PBE predicts that tetragonal MnNb₂B₂ [P4/mbm] (spins ferromagnetic) (remark: doubtful: it includes the strain energy of another functional's geometry) has a formation energy of -0.65 eV per atom.